First-principles data

* Ba2UCuO6 (space group I4/mmm): r2SCAN V/N 14.9 Å3/atom
* cubic WSi (tungsten silicide) (space group #198), +4.5% [111] uniaxial strain: LDA V/N 14.3 Å3/atom
* triclinic C6H8N3S5Re (space group #2): r²SCAN+D3(BJ) V/N 13.8 Å3/atom
* AuCu2Al (space group P4/mmm): EAM (force field) V/N 14.5 Å3/atom
* AlB2-type NbB2 (space group P6/mmm), +2.4% biaxial strain in the (10-10) plane: PBEsol V/N 9.4 Å3/atom
* tetragonal SrFeAlSe4 (strontium iron aluminum selenide) (space group #125), under 3 GPa: PBEsol V/N 23.6 Å3/atom
* IrNi2Si4 (space group R-3m): r2SCAN V/N 13.5 Å3/atom
* hexagonal AlRbSbH (space group #186): PBEsol V/N 27.0 Å3/atom
* NbWCN (space group P3m1), at 9 GPa: PBEsol V/N 10.3 Å3/atom
* tetragonal SnHg2S2Te (space group #139): PET-MAD-S 1.6 (machine-learned potential) V/N 25.3 Å3/atom
* orthorhombic ordered W0.25Mo0.75S1.5Se0.5 (space group #44), under 1 GPa: r²SCAN+D3(BJ) V/N 18.2 Å3/atom
* orthorhombic PbSnZnTe3 (lead tin zinc telluride) (space group #44): PBEsol V/N 28.8 Å3/atom
* orthorhombic TiNiGe4 (titanium nickel germanide) (space group #22): r²SCAN+rVV10 V/N 15.5 Å3/atom
* trigonal ordered TaMoS3.5Te0.5 (space group #156), -1% [1-100] uniaxial strain: r²SCAN+D3(BJ) V/N 19.4 Å3/atom
* monoclinic CdAu2GeS3Te (space group #8): HSE06 V/N 25.2 Å3/atom
* rhombohedral Pb3MgSe2Te2 (space group #160): GFN1-xTB (tight binding) V/N 26.2 Å3/atom
* monoclinic ordered LuSc1.5Ga0.5N3 (space group #6): HSE06 V/N 11.8 Å3/atom
* PbIn2SnO6 (space group R-3), at 3 GPa: PBEsol V/N 15.3 Å3/atom
* tetragonal Hf5IrGa2 intermetallic (space group #139): MACE-MPA-0 (machine-learned potential) V/N 19.1 Å3/atom
* rhombohedral SnSi8C (space group #160): PET-MAD-S 1.6 (machine-learned potential) V/N 19.4 Å3/atom
* Y2Mn2Ga2B (space group C2/m): PBEsol V/N 16.2 Å3/atom
* Zr3VCN3 (space group P4/mmm): MACE-MPA-0 (machine-learned potential) (remark: not the ground state) V/N 11.6 Å3/atom
* monoclinic ordered TiNiGe0.25Si0.75 (space group #6): PBEsol V/N 13.0 Å3/atom
* monoclinic Mg2Al2MnS6 (magnesium aluminum manganese sulfide) (space group #12): PET-OMat-S (machine-learned potential) V/N 18.3 Å3/atom